First-principles data

MgCN2 in R-3m; PBE; theoretical Eg 3.77 eV
HfMoN2 in P-6m2; r2SCAN; atomic volume 10.8 Å³ per atom